Calculated properties

| Crystal | Space group | Theory | E_form [eV/atom] |
|---|---|---|---|
| NiF3 | R-3 | HSE06 | -1.90 |